First-principles data

CaMgSnO4 [I4mm] was studied in DFT (PBEsol) (remark: doubtful), where its energy of formation equals -2.11 eV/atom.
ordered HgTe0.5S0.5 [Imma] was studied in PET-MAD-S 1.6 (machine-learned potential), where its energy of formation equals -0.10 eV/atom.